Calculated properties

hexagonal GaN, Al–vacancy defect pair (Al_Ga–V_N), net magnetization 0 μB (q = +3), 1 μB (q = +2); HSE (remark: one charge is never the lowest (negative U); the pair isn't bound at some charges); E(3+/2+) - E_VBM: 0.63 eV; E_CBM - E(3+/2+): 2.58 eV
Mn dissolved interstitially in a-SiCN:H with 39% H, averaged over the lowest-energy site in each cell; r2SCAN+rVV10 on r2SCAN geometries (remark: not checked against measurements; the glass is a bond-switching model; charge or spin leaves the guest in some cells; inside a band); E(3+/2+) - E_VBM: -1.09 eV
diamond cubic Si (space group Fd-3m), As–Te defect pair (As_Si–Te_Si), charge-state-specific ground-state geometry; HSE (remark: the pair may not be bound); E(2+/1+) - E_VBM: 0.05 eV; ∂(ε(+2/+1) − E_VBM)/∂P: -14 meV/GPa; pressure coefficient of EC − ε(+2/+1): -4 meV/GPa
C (space group Fd-3m), Be on C's site next to Be on C's site, in its lowest form at each charge; DD-r2SCAN; E(0/1−) - E_VBM: 1.34 eV; ∂(ε(0/-1) − E_VBM)/∂P: 6 meV/GPa; pressure coefficient of EC − ε(0/-1): 0 meV/GPa
ordered In0.25Al0.75P (space group P-43m), interstitial Au atom (Au_i), chemically ordered alloy; DD-RSH-CAM (remark: a lower state may be missing; spin-orbit coupling matters here, and is left out; less sure for a partly filled d or f shell; this method missed its lab check); E(1+/0) - E_VBM: 1.87 eV; E_CBM - E(1+/0): 0.68 eV; E(0/1−) - E_VBM: 2.16 eV; E_CBM - E(0/1−): 0.38 eV
zircon-type HfSiO4, Mn at the Hf position (Mn_Hf), net magnetization 3 μB (q = 0), 4 μB (q = -1); HSE; E(0/1−) - E_VBM: 1.30 eV; E_CBM - E(0/1−): 5.94 eV
H_ad on free-standing ML BiOCl; HSE (remark: the defect holds the carrier little better than the perfect sheet does; the carrier is lower when delocalised; such values missed their lab check); E(1−/2−) - E_VBM: 4.26 eV; E_CBM - E(1−/2−): -0.49 eV; CTL (-1/-2) w.r.t. vacuum: -3.92 eV
ordered In0.25Al0.75As (space group P-43m), Ta at the Al position (Ta_Al), chemically ordered alloy; HSE (remark: spin-orbit coupling matters here, and is left out; less sure for a partly filled d or f shell; a charge may not be stable); E(0/1−) - E_VBM: 2.15 eV; E_CBM - E(0/1−): 0.00 eV
4H-SiC, As–vacancy defect pair (As_Si–V_Si), charge-state-specific ground-state geometry; r²SCAN (remark: the spin is unsure; not checked against measurements); E(1−/2−) - E_VBM: 1.99 eV; ∂(ε(-1/-2) − E_VBM)/∂P: 6 meV/GPa; pressure coefficient of EC − ε(-1/-2): -3 meV/GPa
free-standing 2H-MoSe2 monolayer containing Fe_Mo beside V_Se; r2SCAN+rVV10 (remark: such values missed their lab check); E(1−/2−) - E_VBM: 2.03 eV; E_CBM - E(1−/2−): -0.46 eV; CTL (-1/-2) w.r.t. vacuum: -3.55 eV
ferroelectric TaLiO3 (space group R3c), Ni at the Li position (Ni_Li); r2SCAN with HSE06 band edges (remark: less sure for a partly filled d or f shell; a charge may not be stable; the host's gap is unsure; this method missed its lab check); E(3+/2+) - E_VBM: 1.64 eV; E_CBM - E(3+/2+): 3.80 eV; E(2+/1+) - E_VBM: 1.66 eV; E_CBM - E(2+/1+): 3.78 eV
BiSbTe3 (space group P2/m), P at the Te position (P_Te), ordered alloy, 2n site, 1 Sb + 2 Bi nearest neighbours at a mean 3.04 Å; DD-RSH-CAM + a hydrogenic model with r2SCAN's band mass (remark: an unsure finite-size correction; spin-orbit coupling matters here, and is left out; this method missed its lab check); E(0/1−) - E_VBM: 0.00 eV; E_CBM - E(0/1−): 0.47 eV